the reaction Ni(tmeda)Cl2(g) + 2 SiH3N(CH3)2(g) → NiSi(s) + tmeda(g) + 2 CH3NCH2(g) + SiCl2(g) + 4 H2(g) (tmeda: tetramethylethylenediamine) was studied in rev-vdW-DF2 (remark: this method missed its lab check, putting depositions too far uphill), where its electronic energy change of the reaction, ΔE equals 2.21 eV, its ΔG_rxn (200 °C, each gas at 1 bar) equals -1.67 eV, its ΔG_rxn (300 °C, each gas at 1 bar) equals -2.35 eV and its ΔG_rxn (400 °C, each gas at 1 bar) equals -3.04 eV. the reaction 3 IrF6(g) + 11/2 SiH2Cl2(g) → Ir3Si(s) + 9/2 SiF4(g) + 11 HCl(g) was studied in RPBE//rev-vdW-DF2 (remark: this method missed its lab check, putting depositions too far uphill), where its electronic energy change of the reaction, ΔE equals -32.36 eV, its ΔG_rxn (200 °C, each gas at 1 bar) equals -36.44 eV, its ΔG_rxn (300 °C, each gas at 1 bar) equals -37.26 eV and its ΔG_rxn (400 °C, each gas at 1 bar) equals -38.08 eV. the reaction Ti(N(CH3)2)4(g) + 3 Al(C2H5)3(g) → Al3Ti(s) + 4 CH3NCH2(g) + 9 C2H4(g) + 13/2 H2(g) was studied in optB88-vdW//rev-vdW-DF2 (remark: this method missed its lab check, putting depositions too far uphill), where its electronic energy change of the reaction, ΔE equals 13.37 eV, its ΔG_rxn (200 °C, each gas at 1 bar) equals 1.75 eV, its ΔG_rxn (300 °C, each gas at 1 bar) equals -0.27 eV and its ΔG_rxn (400 °C, each gas at 1 bar) equals -2.28 eV. the reaction 2 Ru(dmbd)(CO)3(g) + Si3H8(g) → Ru2Si3(s) + 6 C2H2(g) + 6 CO(g) + 8 H2(g) (dmbd: 2,3-dimethylbutadiene) was studied in optB88-vdW//rev-vdW-DF2 (remark: this method missed its lab check, putting depositions too far uphill), where its electronic energy change of the reaction, ΔE equals 17.33 eV, its ΔG_rxn (200 °C, each gas at 1 bar) equals 4.42 eV, its ΔG_rxn (300 °C, each gas at 1 bar) equals 2.12 eV and its ΔG_rxn (400 °C, each gas at 1 bar) equals -0.19 eV. the reaction Rh(acac)(CO)2(g) + 21/2 O3(g) → Rh(s) + 4 CO2(g) + 3 CO(g) + 21/2 O2(g) + 7/2 H2O(g) (acac: acetylacetonate) was studied in optB88-vdW//rev-vdW-DF2 (remark: this method missed its lab check, putting depositions too far uphill), where its electronic energy change of the reaction, ΔE equals -33.33 eV, its ΔG_rxn (200 °C, each gas at 1 bar) equals -39.93 eV, its ΔG_rxn (300 °C, each gas at 1 bar) equals -41.29 eV and its ΔG_rxn (400 °C, each gas at 1 bar) equals -42.63 eV. Within rev-vdW-DF2, the reaction 19/3 AlI3(g) + 5 NiCl2(g) → Ni5Al3(s) + 10/3 AlCl3(g) + 19/2 I2(g) (remark: this method missed its lab check, putting depositions too far uphill) is found to have an electronic energy change of the reaction, ΔE of -4.34 eV, a ΔG_rxn (200 °C, each gas at 1 bar) of -3.90 eV, a ΔG_rxn (300 °C, each gas at 1 bar) of -3.80 eV and a ΔG_rxn (400 °C, each gas at 1 bar) of -3.70 eV. Within RPBE//rev-vdW-DF2, the reaction Ti(N(CH3)2)4(g) + 4 SiHCl3(g) → TiSi2(s) + 2 SiCl4(g) + 4 CH3NCH2(g) + 2 H2(g) + 4 HCl(g) (remark: this method missed its lab check, putting depositions too far uphill) is found to have an electronic energy change of the reaction, ΔE of 7.04 eV, a ΔG_rxn (200 °C, each gas at 1 bar) of 1.92 eV, a ΔG_rxn (300 °C, each gas at 1 bar) of 1.00 eV and a ΔG_rxn (400 °C, each gas at 1 bar) of 0.08 eV. the reaction IrCp(CO)2(g) + 23/4 O2(g) → Ir(s) + 5 CO2(g) + 2 CO(g) + H2(g) + 3/2 H2O(g) was studied in rev-vdW-DF2 (remark: this method missed its lab check, putting depositions too far uphill), where its electronic energy change of the reaction, ΔE equals -22.80 eV, its ΔG_rxn (200 °C, each gas at 1 bar) equals -24.50 eV, its ΔG_rxn (300 °C, each gas at 1 bar) equals -24.83 eV and its ΔG_rxn (400 °C, each gas at 1 bar) equals -25.17 eV. the overall reaction MoF₆(g) + 6 Al(CH₃)₃(g) → Mo(s) + 6 Al(CH₃)₂F(g) + 3 C₂H₆(g) was studied in rev-vdW-DF2 (remark: this method missed its lab check, putting depositions too far uphill), where its electronic energy change of the reaction, ΔE equals -9.05 eV, its ΔG_rxn (200 °C, each gas at 1 bar) equals -9.84 eV, its ΔG_rxn (300 °C, each gas at 1 bar) equals -10.05 eV and its ΔG_rxn (400 °C, each gas at 1 bar) equals -10.25 eV. the reaction RuH2(PF3)4(g) + 1/8 chd(g) → Ru(s) + 4 PF3(g) + 3/4 CH4(g) (chd: 1,3-cyclohexadiene) was studied in r2SCAN+rVV10//rev-vdW-DF2 (remark: this method missed its lab check, putting depositions too far uphill), where its electronic energy change of the reaction, ΔE equals 2.26 eV, its ΔG_rxn (200 °C, each gas at 1 bar) equals -0.58 eV, its ΔG_rxn (300 °C, each gas at 1 bar) equals -1.14 eV and its ΔG_rxn (400 °C, each gas at 1 bar) equals -1.69 eV. PtCl₂(CO)₂(g) + 2 SiH₄(g) → PtSi(s) + SiCl₂(g) + 2 CO(g) + 4 H₂(g) was studied in RPBE//rev-vdW-DF2 (remark: this method missed its lab check, putting depositions too far uphill), where its electronic energy change of the reaction, ΔE equals -0.13 eV, its ΔG_rxn (200 °C, each gas at 1 bar) equals -2.78 eV, its ΔG_rxn (300 °C, each gas at 1 bar) equals -3.28 eV and its ΔG_rxn (400 °C, each gas at 1 bar) equals -3.78 eV. Within r2SCAN+rVV10//rev-vdW-DF2, the reaction 2 Ni(tmeda)Cl2(g) + 4/3 SiH2I2(g) → Ni2Si(s) + 2 tmeda(g) + 1/3 SiCl4(g) + 4/3 I2(g) + 8/3 HCl(g) (tmeda: tetramethylethylenediamine) (remark: this method missed its lab check, putting depositions too far uphill) is found to have an electronic energy change of the reaction, ΔE of 1.93 eV, a ΔG_rxn (200 °C, each gas at 1 bar) of -0.47 eV, a ΔG_rxn (300 °C, each gas at 1 bar) of -0.92 eV and a ΔG_rxn (400 °C, each gas at 1 bar) of -1.36 eV.